CdCuF<sub>4</sub> (I4/mcm, #140) / r2SCAN+U / magnetic moment: 0.00 Bohr magnetons per atom
Bi<sub>3</sub>S<sub>6</sub>Sb (P2<sub>1</sub>/m, #11) / r2SCAN+rVV10 / G-modulus: 19 GPa / tensile modulus: 48 GPa
B3 AlSb / DFT (r2SCAN) / magnetic moment: 0.00 Bohr magnetons per atom
(103)-oriented SiZr<sub>2</sub> surface (I4/mcm, #140) / DFT (r2SCAN) / surface energy per unit area: 2.25 J m⁻²
(011)-oriented Cl<sub>2</sub>H<sub>6</sub>MgN<sub>2</sub> surface (Imma, #74) / r2SCAN+rVV10 / ionization energy: 6.44 eV
(20-21)-oriented As<sub>2</sub>CaMg<sub>2</sub> surface (P-3m1, #164) / DFT (r2SCAN) / surface energy per unit area: 0.80 J m⁻²
Cd<sub>3</sub>O<sub>5</sub>Si (P4/nmm, #129) / hybrid DFT (HSE06) / calculated band-gap energy: 2.52 eV
(001)-oriented Ga<sub>4</sub>ScV<sub>2</sub> surface (I4/mmm, #139) / DFT (r2SCAN) / work function: 3.70 eV